Computed values

Formula & Space group & Case & Theory & Remark & Result \\
\hline
hexagonal tungsten mononitride & P6̄m2, no. 187 & Bi at the W position, 1 in 18 & optB88-vdW & doubtful: it includes the strain energy of another functional's geometry & energy of substitution 3.47 eV \\
Co₃FeY₂Si₄ & P4̄m2, no. 115 & - & r2SCAN meta-GGA & - & unit-cell edge length a 3.881 angstrom; unit-cell parameter c 9.630 angstrom \\